| crystal | system | theory | remark | result |
|---|---|---|---|---|
| Si–O bond-breaking reaction of the SiO2 model cluster Si(OSiH3)(OH)F-OSiH3 with HF and H3PO4 in water | 1 M pre-complexed etchant, +3 explicit H2O, associative route | ωB97M-V/SMD//B3LYP-D4 | this method missed its lab check | electronic energy ΔE of the prereaction complex referenced to the free reactants -39.9 kJ mol⁻¹; electronic energy ΔE of transition state 1 (hydrogen transfer and Si–F bond formation) referenced to the free reactants -19.5 kJ mol⁻¹; electronic energy of the second transition state (hydrogen transfer) with respect to the isolated reactants -27.2 kJ mol⁻¹; electronic energy of the adduct intermediate IM2 with respect to the separated reactants -38.2 kJ mol⁻¹; electronic energy of the third transition state (Si–O bond breaking) with respect to the separated reactants -33.2 kJ mol⁻¹; electronic energy ΔE of the product complex referenced to the free reactants -48.4 kJ mol⁻¹ |
| breaking of the silicon-hydrogen bond in SiH(GeH3)(OH)-H (a molecular model of SiGe) by the F⁻ ion in water | 1 M etchant, 3 more waters treated explicitly, associative channel | ωB97M-V/SMD//B3LYP-D4 | this method missed its lab check | electronic energy ΔE of the prereaction complex referenced to the free reactants -45.7 kJ mol⁻¹; electronic energy of INT1 (adduct) relative to the isolated reactants -41.3 kJ mol⁻¹; INT2 electronic energy relative to infinitely separated reactants (bond broken, new substituent on the central atom) 23.1 kJ mol⁻¹; third transition-state electronic energy for 2 hydrogen transfers, referenced to infinitely separated reactants 34.0 kJ mol⁻¹; electronic energy ΔE of the product complex referenced to the free reactants -85.9 kJ mol⁻¹ |
| reaction of the HF2⁻ anion with InCl2(H2O)–NHIn(OH)2(H2O) (model compound for InN) that cleaves the In–N linkage in water | 3 additional explicit waters, etchant concentration 1 mol/L, via initial coordination of the entering group to the metal | ωB97M-V/SMD//B3LYP-D4 | this method missed its lab check; includes the metal's uptake of water; the metal may hold too few waters; forms with a further bridge, which can be much lower, were left out | electronic energy ΔE of the prereaction complex referenced to the free reactants -135.0 kJ mol⁻¹; electronic energy of the first transition state (In-F bond formation) relative to the separated reactants -104.4 kJ mol⁻¹; reaction intermediate electronic energy (bond not yet cleaved, incoming non-water group coordinated to the metal, zero at infinitely separated reactants) -149.9 kJ mol⁻¹; electronic energy of TS2 (In-N bond cleavage and H transfer) relative to the separated reactants -84.4 kJ mol⁻¹; electronic energy ΔE of the product complex referenced to the free reactants -162.2 kJ mol⁻¹ |
| Hf–N bond cleavage in HfF3-NH2 (a cluster model of an oxidized hafnium nitride surface) by OH⁻ in aqueous solution | with 3 extra water molecules treated explicitly, 1 mol L⁻¹ etchant, via hydrolysis | ωB97M-V/SMD//B3LYP-D4 | this method missed its lab check; includes the metal's uptake of water; the metal may hold too few waters | electronic energy ΔE of the prereaction complex referenced to the free reactants -279.6 kJ mol⁻¹; TS electronic energy relative to free reactants (Hf-N bond breaking) -239.2 kJ mol⁻¹; electronic energy ΔE of the product complex referenced to the free reactants -273.4 kJ mol⁻¹ |
| Si–O bond cleavage in Si(OH)2F-OSi(OH)3 (a cluster model of SiO2) by F⁻ in aqueous solution | 1 M etchant, 6 more waters treated explicitly, associative channel | ωB97M-V/SMD//B3LYP-D4 | this method missed its lab check | electronic energy ΔE of the prereaction complex referenced to the free reactants -91.3 kJ mol⁻¹; electronic energy of the first transition state (Si-F bond formation) relative to the separated reactants -70.8 kJ mol⁻¹; electronic energy of the intermediate adduct with respect to the isolated reactants -102.5 kJ mol⁻¹; electronic energy of the second transition state (Si–O bond breaking) with respect to the isolated reactants -38.3 kJ mol⁻¹; electronic energy ΔE of the product complex referenced to the free reactants -94.3 kJ mol⁻¹ |
| reaction of the HF2⁻ anion with Si(OH)3–N(CH3)SiH3 (model compound for SiCN) that cleaves the Si–N linkage in water | 1 M etchant, 3 more waters treated explicitly, associative channel | ωB97M-V/SMD//B3LYP-D4 | this method missed its lab check | electronic energy ΔE of the prereaction complex referenced to the free reactants -58.5 kJ mol⁻¹; electronic energy of the first transition state (Si-F bond formation) relative to the separated reactants -28.0 kJ mol⁻¹; electronic energy of the intermediate adduct with respect to the isolated reactants -95.0 kJ mol⁻¹; electronic energy of the second transition state (Si–N bond breaking) with respect to the isolated reactants -79.7 kJ mol⁻¹; electronic energy ΔE of the product complex referenced to the free reactants -111.2 kJ mol⁻¹ |
| the aqueous oxidation of the Si-Ge bond of Si(GeH3)(OH)2-GeH3 (a cluster model of SiGe) by HO2⁻ | no further explicit waters, etchant at 1 mol/L, multistep oxidation | ωB97M-V/SMD//B3LYP-D4 | this method missed its lab check; with so few waters the separated reactants lie too high, so the etchant seems too reactive | electronic energy ΔE of the prereaction complex referenced to the free reactants -74.5 kJ mol⁻¹; electronic energy ΔE of transition state 1 (hydrogen transfer and Si–O bond formation) referenced to the free reactants -48.9 kJ mol⁻¹; electronic energy of the intermediate adduct with respect to the isolated reactants -90.2 kJ mol⁻¹; ΔEel of the second saddle point vs. separated reactants, Ge-O forms, Si-Ge breaks, O-O breaks and H transfer -61.0 kJ mol⁻¹; electronic energy ΔE of the product complex referenced to the free reactants -545.0 kJ mol⁻¹ |
| aqueous cleavage of the Sn-O bond of Sn(OH)3-OIn(OH)2(H2O) (a cluster model of an oxide of In, Ga, Zn or Sn, such as IGZO or ITO) by H2O2 (keeping its O-O bond) | 3 additional explicit waters, etchant concentration 1 mol/L, via initial coordination of the entering group to the metal | ωB97M-V/SMD//B3LYP-D4 | this method missed its lab check; includes the metal's uptake of water; the metal may hold too few waters; forms with a further bridge, which can be much lower, were left out | electronic energy ΔE of the prereaction complex referenced to the free reactants -173.5 kJ mol⁻¹; electronic energy ΔE of transition state 1 (hydrogen transfer and Sn–O bond formation) referenced to the free reactants -148.4 kJ mol⁻¹; reaction intermediate electronic energy (bond not yet cleaved, incoming non-water group coordinated to the metal, zero at infinitely separated reactants) -177.4 kJ mol⁻¹; electronic energy of the second transition state (Sn–O bond breaking) with respect to the isolated reactants -128.5 kJ mol⁻¹ |
| Ge–O bond cleavage in Ge(OH)3-OGe(OH)3 (a cluster model of GeO2) by F⁻ in aqueous solution | 1 M etchant, 2 more waters treated explicitly, associative channel | ωB97M-V/SMD//B3LYP-D4 | this method missed its lab check | electronic energy ΔE of the prereaction complex referenced to the free reactants -88.0 kJ mol⁻¹; electronic energy of the first transition state (Ge-F bond formation) relative to the separated reactants -73.6 kJ mol⁻¹; electronic energy of the intermediate adduct with respect to the isolated reactants -101.0 kJ mol⁻¹; electronic energy of the second transition state (Ge–O bond breaking) with respect to the isolated reactants -40.4 kJ mol⁻¹; electronic energy ΔE of the product complex referenced to the free reactants -92.7 kJ mol⁻¹ |
| the aqueous oxidation of the Ge-H bond of GeH3-H by H2O2 with HCl | 3 further explicit waters, etchant at 1 mol/L, its parts already together, one-step oxidation | ωB97M-V/SMD//B3LYP-D4 | this method missed its lab check | electronic energy ΔE of the prereaction complex referenced to the free reactants -13.3 kJ mol⁻¹; electronic energy ΔE of the product complex referenced to the free reactants -405.0 kJ mol⁻¹ |
| the aqueous cleavage of the Si-H bond of SiH3-H by HF2⁻ with NH4⁺ | 3 further explicit waters, etchant at 1 mol/L, its parts already together, associative path | ωB97M-V/SMD//B3LYP-D4 | this method missed its lab check | electronic energy ΔE of the prereaction complex referenced to the free reactants -14.4 kJ mol⁻¹; electronic energy of TS1 (Si–F bond formation and 2 H transfers) relative to the separated reactants 28.5 kJ mol⁻¹; electronic energy of the intermediate adduct with respect to the isolated reactants 18.2 kJ mol⁻¹; electronic energy at the second saddle point (breaking Si···H bond, transfer of H) with the separated reactants taken as zero 30.6 kJ mol⁻¹; electronic energy ΔE of the product complex referenced to the free reactants -91.2 kJ mol⁻¹ |
| Ge–Si bond cleavage in GeH(SiH3)(OH)-SiH3 (SiGe cluster model) by HF2⁻ and NH4⁺ in aqueous solution | explicit solvation by 3 extra waters, 1 molar etchant in preassociated form, direct channel, not via an adduct | ωB97M-V/SMD//B3LYP-D4 | this method missed its lab check | electronic energy ΔE of the prereaction complex referenced to the free reactants -31.8 kJ mol⁻¹; electronic energy of the transition state with respect to the isolated reactants, Ge-F bond forming while Ge-Si breaks with transfer of 2 H 102.1 kJ mol⁻¹; electronic energy ΔE of the product complex referenced to the free reactants -71.2 kJ mol⁻¹ |